Computed values

An O atom (neighbours Zn at 1.94 Å (which has 4 O), Zn at 1.95 Å (4 O), Zn at 2.06 Å (4 O), In at 2.07 Å (5 O)) in indium zinc oxide (amorphous, 1 In per 2 Zn) (defect-free, quenched sample 6) was studied in DFT-r2SCAN (remark: not checked against measurements; a learned potential made the glass), where its initial-state O 1s binding-energy shift (relative to its element's mean in the defect-free film) equals 0.01 eV.
Within HSE06//r2SCAN+rVV10, initially bare rutile SnO2(110), after adsorbing 1.6 HF per nm² (1.29 nm² cell) (remark: sensitive to the slab's thickness) is found to have a shift of the vacuum level from the unmodified surface (against the potential deep in the slab) of 0.04 eV.
an N dangling bond backed by two Si in which Se replaces the N, near the interface of Si₂N₂O on Si(001) (0.4 Å into the amorphous Si2N2O from interface 1) was studied in DFT-r2SCAN (remark: one site in one model; one charge is only metastable; the same calculation in HSE06 missed its lab check), where its transition level above valence band of Si (+1/0) equals -0.38 eV.
Within rev-vdW-DF2, the band of the skeletal bend at CH bonded to two C and O (mixed with the skeletal bend at Hf bonded to five O; rock of CH3 bonded to C; the higher in wavenumber of 2 such; 4 modes per cell) at the reacting site after the step O-H* + Hf(OiPr)4 → O-Hf(OiPr)3* + iPrOH on low-cristobalite SiO₂(101) (single-silanol coverage: 4.9 nm⁻²) (1.6 nm² cell) (remark: not checked against measurements; the product may have lower forms) is found to have an infrared intensity (per cell, field normal to the surface) of 18 km/mol.